Calculations on the gas-phase reaction SiH2Cl2 + NH3 → SiHCl2(NH2) + H2 with ωB97M-V//PBE0-D3(BJ) yield a ΔH_298K for the reaction of -60.0 kJ/mol, a reaction Gibbs free energy at 298 K and 1 bar of -56 kJ/mol, a reaction Gibbs free energy at 500 K and 1 bar of -54 kJ/mol and a reaction Gibbs free energy at 700 K and 1 bar of -53 kJ/mol.
With PW6B95-D3(BJ)//ωB97X-D3(BJ), we obtain for the gas-phase abstraction HfI4 + H → HfI3 + HI (remark: the same calculation in ωB97M-V missed its lab check on transition metals' reaction enthalpies; strong spin-orbit coupling is left out) a 298 K reaction enthalpy of 59.3 kJ/mol.
Calculations on the gas-phase reaction Al(CH3CH(CH2)CH3)2(acac) → Al(CH3CH(CH2)CH3)(acac) + CH3CH(CH2)CH3 (acac: acetylacetonate) with optB88-vdW//PBE0-D3(BJ) (remark: not checked against measurements) yield a ΔH_298K of reaction of 301.5 kJ/mol.
Calculations on the gas-phase reaction MoOCl4 + Si(NH2)(OSiH3)3 → MoO(NHSi(OSiH3)3)Cl3 + HCl (second reactant: a molecular model of an amino group on oxide; surface modeled: silicon oxynitride) with ωB97M-V//ωB97X-D3(BJ) (remark: not checked against measurements; the new group bends back onto the metal, which a surface may not allow) yield a 298 K reaction enthalpy of -29.6 kJ/mol, a Gibbs free energy of reaction at 100 °C and 1 bar of -1.7 kJ/mol, a Gibbs free energy of reaction at 200 °C and 1 bar of 5.3 kJ/mol, a Gibbs free energy of reaction at 300 °C and 1 bar of 12.0 kJ/mol and a Gibbs free energy of reaction at 400 °C and 1 bar of 18.5 kJ/mol.
Calculations on the gas-phase reaction TiCpH(NMe2)2 → TiCp(NMe2) + HNMe2 with PBE0-D3(BJ) (remark: not checked against measurements) yield a ΔH_298K for the reaction of 178.0 kJ/mol and a ΔS of reaction at T = 298 K and p = 1 bar of 201 J/(mol K).
With PW6B95-D3(BJ)//ωB97X-D3(BJ), we obtain for the gas-phase oxidative addition Ir(C2H4)Cp + NH3 → IrH(C2H4)(NH2)Cp (remark: the same calculation in ωB97M-V missed its lab check on transition metals' reaction enthalpies) a 298 K reaction enthalpy of -61.7 kJ/mol.
With ωB97M-V//ωB97X-D3(BJ), we obtain for the gas-phase ligand exchange Ir(acac)(CO)2 + Al(CH3)3 → Ir(CH3)(CO)2 + Al(acac)(CH3)2 (acac: acetylacetonate) (remark: not checked against measurements) a 298 K reaction enthalpy of -27.3 kJ/mol, a Gibbs free energy of reaction at 100 °C and 1 bar of -34.2 kJ/mol, a Gibbs free energy of reaction at 200 °C and 1 bar of -36.7 kJ/mol, a Gibbs free energy of reaction at 300 °C and 1 bar of -39.4 kJ/mol and a Gibbs free energy of reaction at 400 °C and 1 bar of -42.1 kJ/mol.
Calculations on the gas-phase reaction Si(OMe)3(OEt) → SiH(OMe)3 + MeCHO with r2SCAN-D4//PBE0-D3(BJ) (remark: not checked against measurements) yield a ΔH_298K for the reaction of 185.3 kJ/mol.
Calculations on the gas-phase reaction WF6 + SiH(OSiH3)3 → WHF5 + SiF(OSiH3)3 (second reactant: a molecular model of a hydride; surface modeled: silica) with PW6B95-D3(BJ)//ωB97X-D3(BJ) (remark: not checked against measurements) yield a 298 K reaction enthalpy of 16.2 kJ/mol.
Calculations on the gas-phase reaction SnCl4 + H2S → SnCl3(SH) + HCl with ωB97M-V//PBE0-D3(BJ) (remark: not checked against measurements) yield a ΔH_298K for the reaction of 17.8 kJ/mol, a reaction Gibbs free energy at 298 K and 1 bar of 13 kJ/mol, a reaction Gibbs free energy at 500 K and 1 bar of 9 kJ/mol and a reaction Gibbs free energy at 700 K and 1 bar of 6 kJ/mol.
With CCSD(T)//ωB97X-D3(BJ), we obtain for the gas-phase oxidative addition CuCp + H2 → CuH2Cp (remark: the same calculation in ωB97M-V missed its lab check on transition metals' reaction enthalpies; a large T1 diagnostic; a species has a lower, rearranged form; a species is a high-lying triplet, not what would really form) a 298 K reaction enthalpy of 239.1 kJ/mol.
Calculations on the gas-phase ligand exchange Cu(iPr-amd) + SiH2Cl2 → CuCl + SiH2ClN(C(CH3)(NCH(CH3)2))(CH(CH3)2) (iPr-amd: N,N'-diisopropylacetamidinate) with PW6B95-D3(BJ)//ωB97X-D3(BJ) (remark: not checked against measurements) yield a 298 K reaction enthalpy of -51.9 kJ/mol.
Calculations on the gas-phase reaction WHBr5 → WBr4 + HBr with PBE0-D3(BJ) (remark: not checked against measurements) yield a ΔH_298K for the reaction of -12.4 kJ/mol and a ΔS of reaction at T = 298 K and p = 1 bar of 137 J/(mol K).
Calculations on the gas-phase reaction Cu(hfac)(vtms) + H2O → Cu(OH)(vtms) + Hhfac (hfac: hexafluoroacetylacetonato, vtms: vinyltrimethylsilane) with PBE0-D3(BJ) (remark: not checked against measurements) yield a ΔH_298K for the reaction of 126.1 kJ/mol and a ΔS of reaction at T = 298 K and p = 1 bar of 49 J/(mol K).
With PBE0-D3(BJ), we obtain for the gas-phase reaction SiMe3(OEt) + HF → SiMe2F(OEt) + CH4 a ΔH_298K for the reaction of -151.3 kJ/mol and a ΔS of reaction at T = 298 K and p = 1 bar of 2 J/(mol K).
With r2SCAN-D4//PBE0-D3(BJ), we obtain for the gas-phase reaction SiHCl3 → SiHCl2 + Cl (remark: not checked against measurements) a ΔH_298K of reaction of 448.8 kJ/mol.